DFT results

The (110) face of Nb₃Mo₂Ru (P4/mmm, no. 123) was studied in r2SCAN, where its surface energy equals 2.7 J/m2. Within r2SCAN, the (121̄) face of Ca₂TaMoO₆ (P2₁/m, no. 11) is found to have a surface energy of 1.5 J/m2. Within r2SCAN, the (100) face of Be₈Cd₇PbGe₁₆P₃₂ (I4̄, no. 82) (remark: perhaps lowered by a distortion) is found to have a surface energy of 1.2 J/m2. The (103) surface of Ba5In4Bi5 (P4nc) was studied in r2SCAN+rVV10, where its surface energy equals 0.6 J/m2. Within r2SCAN, the (100) face of tau4-FeAl₃Si₂ (Pbcn, no. 60) (nonmagnetic calculation) is found to have a surface energy of 1.4 J/m2. Within r2SCAN, the (112̄1) face of Gd₃Pd₂Tl₃ (P6̄2m, no. 189) is found to have a surface energy of 0.9 J/m2. The (116) face of Ag₂CuSbTe₄ (I4̄2m, no. 121) was studied in r2SCAN+rVV10 (remark: perhaps lowered by a distortion), where its surface energy equals 0.4 J/m2. The (010) face of Zn₈MnTa₁₅N₃₂ (P1, no. 1) was studied in r2SCAN, where its surface energy equals 1.4 J/m2. The (101̄0) face of Ti₃GeC₂ MAX phase was studied in r2SCAN, where its surface energy equals 2.0 J/m2. Within r2SCAN, the (210) face of DyRhSb (Pnma, no. 62) is found to have a surface energy of 1.2 J/m2. The (210) surface of Ac2InTe (P4/mmm) was studied in r2SCAN, where its surface energy equals 0.7 J/m2. The (001) surface of Mg4ZnO5 (I4/m) was studied in r2SCAN, where its surface energy equals 1.0 J/m2. Within r2SCAN, the (101) face of ScZr₂Sb (I4̄, no. 82) is found to have a surface energy of 1.4 J/m2. The (111) surface of LuVO4 (Cmcm) was studied in r2SCAN (remark: perhaps lowered by a distortion), where its surface energy equals 0.8 J/m2. The (0001) face of PbSb₄Te₇ (P3̄m1, no. 164) was studied in r2SCAN+rVV10, where its surface energy equals 0.2 J/m2. Within r2SCAN, the (102) face of CsMoN₂ (Pbcm, no. 57) is found to have a surface energy of 0.6 J/m2. The (213̄1) face of Ca₃Au₅ (P6̄2m, no. 189) was studied in r2SCAN, where its surface energy equals 0.8 J/m2. The (210) face of IrAsTe (P2₁3, no. 198) was studied in r2SCAN+rVV10 (remark: may be polar), where its surface energy equals 1.7 J/m2. The (110) face of MgAl₂Te₄ (I4̄, no. 82) was studied in r2SCAN+rVV10, where its surface energy equals 0.6 J/m2. Within r2SCAN, the (010) face of potassium dinitramide (KN₃O₄) (P2₁/c, no. 14) is found to have a surface energy of 0.1 J/m2. The (110) face of SrLaInO₄ (Pca2₁, no. 29) was studied in r2SCAN, where its surface energy equals 1.1 J/m2. The (0001) surface of Mg4Ti2C (P-3m1) was studied in r2SCAN, where its surface energy equals 0.8 J/m2. The (001) face of Sn₁₆O₃₁Se (Fmm2, no. 42) was studied in r2SCAN, where its surface energy equals 1.1 J/m2. The (110) face of PZT 40/60 (Pb₅Zr₂Ti₃O₁₅) (Pmm2, no. 25) was studied in r2SCAN, where its surface energy equals 1.0 J/m2. Within r2SCAN, the (112) face of anticotunnite magnesium silicide is found to have a surface energy of 0.8 J/m2. The (111) face of LaRu₂B₂ (Fddd, no. 70) was studied in r2SCAN, where its surface energy equals 1.6 J/m2. The (131) face of Sc₃SiS₂ (C2/m, no. 12) was studied in r2SCAN, where its surface energy equals 0.7 J/m2. Within r2SCAN, the (01-12) surface of Bi2MgTiO6 (R3) is found to have a surface energy of 0.7 J/m2. The (101̄4) face of ScGa(BO₃)₂ (R3̄, no. 148) was studied in r2SCAN, where its surface energy equals 0.9 J/m2. Within r2SCAN, the (110) face of MgRh₂Sb (Fm3̄m, no. 225) is found to have a surface energy of 0.8 J/m2. The (100) face of In₄PbBi₃ (I4/mcm, no. 140) was studied in r2SCAN+rVV10, where its surface energy equals 0.5 J/m2. Within r2SCAN, the (001) face of Sc₃Mg₃Pt₂ (P4/mmm, no. 123) is found to have a surface energy of 0.8 J/m2.